Computed values

r²SCAN predicts that As replacing Te in Cd7S3Se2Te2 [Imm2, #44] (substituted fraction x = 1/4) has a theoretical largest eigenvalue gap in the neighborhood of the Fermi level of 0.422 eV and a theoretical highest occupied to lowest unoccupied eigenvalue gap of 0.000 eV.